{"compound": "Na2CrO4", "space_group": "I-42m", "method": "DFT-PBEsol", "elastic constant C33 [GPa]": 31.18, "elastic constant C44 [GPa]": 7.31, "Poisson's ratio (Hill average)": 0.377, "longitudinal speed of sound in a polycrystal [km/s]": 4.132, "transverse speed of sound in a polycrystal [km/s]": 1.836, "elastic Debye temperature [K]": 237.2}